First-principles data

ordered Hf₀.₅Zr₀.₅O₂ (P-1), Cr-on-Zr substitution, chemically ordered alloy by DD-RSH-CAM (remark: this method missed its lab check on levels) -> 300 K emission peak width (FWHM) for capture of a VBM hole by the -2 charge state 0.92 eV